DFT results

formula	case	functional	Q_Bader(Si), mean [e]	Q_Bader(Hf), mean [e]	Q_Bader(O), mean [e]
Si-doped antipolar orthorhombic Pbca HfO₂ with 6.25% of the cation sites occupied by Si	ε_xx = ε_yy = +3% referred to the polar phase's (001) plane, this phase's own lowest-energy orientation, one SQS realization, Hf₃₀Si₂O₆₄	r2SCAN+rVV10	3.26	2.73	-1.38